DFT results

Within DFT-PBEsol, Pca2₁ Hf0.5Zr0.5O2 with 6.25% Ti on the cation sites ((001) film at +1% biaxial strain, one quasi-random Hf15Zr15Ti2O64 cell, uniform polarization reversal through the tetragonal structure) (remark: not checked against measurements; the tetragonal structure is distorted) is found to have an energy of the switched state referenced to the as-built state, dopants staying on the same sites of 2.2 meV per formula unit and a Ps along c (ΔP/2) of 49.5 μC cm⁻².
Within DFT-r2SCAN, Sb-doped wurtzite AlN with Sb on 16.7% of cation sites (stress-free, one quasi-random Al40Sb8N48 cell, uniform polarization reversal through the layered hexagonal structure) (remark: not checked against measurements) is found to have an energy of the switched state referenced to the as-built state, dopants staying on the same sites of -8.8 meV per formula unit.
Within DFT (LDA), polar orthorhombic (Pca21) HfO2 with Y on 3.12% of the cation sites and Ta on 3.12% of the cation sites (stress-free, one quasi-random Hf30YTaO64 cell, uniform polarization reversal with the polar and spacer layers swapping roles) (remark: not checked against measurements) is found to have an energy of the switched state referenced to the as-built state, dopants staying on the same sites of 0.0 meV per formula unit and a Ps along c (ΔP/2) of 56.6 μC cm⁻².
In- and Ta-codoped o-Hf0.5Zr0.5O2 (Pca2₁), In at 6.25% and Ta at 6.25% of the cation sublattice (stress-free, one quasi-random Hf14Zr14In2Ta2O64 cell, uniform polarization reversal with the polar and spacer layers swapping roles) was studied in DFT-r2SCAN (remark: not checked against measurements), where its energy of the switched state referenced to the as-built state, dopants staying on the same sites equals 0.7 meV per formula unit and its Ps along c (ΔP/2) equals 51.5 μC cm⁻².